DFT results

Calculations on heavily doped SiGe (F-43m) with 3.12% substitution of Ge by Ga ([Ga] = 7.3×10²⁰ cm⁻³) (ordered alloy supercell, periodic charge-neutral doping, pristine r2SCAN lattice constants) with r2SCAN meta-GGA (remark: not checked against measurements) yield a SOC correction to E$_{V}$ − E$_{F}$ in a rigid-band model of the pristine host at equal hole density of 0.055 eV. With r2SCAN+rVV10 on rescaled r2SCAN geometries, we obtain for the bound vacancy–hydrogen pair in Nb (Im-3m) (vacancies in thermal equilibrium, H$_{2}$ partial pressure of 1 bar, neglecting compound formation) (remark: not checked against measurements) a common logarithm of the equilibrium H-to-host atom ratio in solid solution at 100 °C of -30.5, a common logarithm of the equilibrium H-to-host atom ratio in solid solution at 400 °C of -18.0 and a common logarithm of the equilibrium H-to-host atom ratio in solid solution at 800 °C of -12.1. Calculations on a C-for-Hf substitution (CHf) in monoclinic HfO$_{2}$ (P2$_{1}$/c) (Δμ$_{i}$ = 0 for all elements, relative to the elemental phases) with r2SCAN with HSE06 band edges (remark: not checked against measurements) yield an energy of defect formation with the Fermi level at the gap centre of 9.52 eV and a stable charge state q at midgap E$_{F}$ of 0.00 e. Calculations on Mg1 O1 (Fm-3m) (stretched along [111], otherwise unconstrained) with RPBE (remark: past the first instability in r2SCAN) yield a true stress at 32.5% tensile strain of 62.3 GPa, a true stress at 35% tensile strain of 63.2 GPa, a true stress at 37.5% tensile strain of 63.8 GPa, a true stress at 40% tensile strain of 64.0 GPa, a true stress at 42.5% tensile strain of 63.7 GPa and a true stress at 45% tensile strain of 63.4 GPa. With HSE06 on r2SCAN geometries, we obtain for an In atom (bonded to 6 O at 2.04 to 2.40 Å) in amorphous In-Ga-Zn-O (In:Ga:Zn = 10:1:1) (quenched sample no. 4, free of defects) (remark: such values missed their lab check, which had only other elements; a learned potential made the glass; the sign means little, as η is near 1) a C_Q(¹¹⁵In) of -180 MHz. With LAK on r2SCAN geometries, we obtain for an O atom (bonded to 1 In, 1 Ga and 1 Zn at 1.80 to 2.10 Å) in amorphous In-Ga-Zn-O (In:Ga:Zn = 1:1:4) (quenched sample no. 3, free of defects) (remark: such values missed their lab check; a learned potential made the glass) a ¹⁷O C_Q of 4.95 MHz. With transition-state theory on CCSD(T)//PBE0-D3(BJ), we obtain for the gas-phase reaction TeH(OMe) → Te + MeOH (remark: not checked against measurements; the products need a change of spin) a log10 of the high-pressure-limit rate constant in s⁻¹ at 200 °C of -4.5, a log10 of the high-pressure-limit rate constant in s⁻¹ at 300 °C of -1.4 and a log10 of the high-pressure-limit rate constant in s⁻¹ at 400 °C of 0.7. Calculations on the removal of one surface atom as RuF3(g) on Ru(0001) surface with a (2×2) quarter-monolayer oxygen overlayer at hcp sites and 23.8 subsequently adsorbed fluorine atoms per nm² (surface area of 1.01 nm² per cell) with RPBE//r2SCAN+rVV10 (remark: not checked against measurements; a rebuilt layer, which a real surface needn't reach; an upper bound) yield a lowest-energy removal cost among the sites examined, any ligands taken off the surface of 2.30 eV.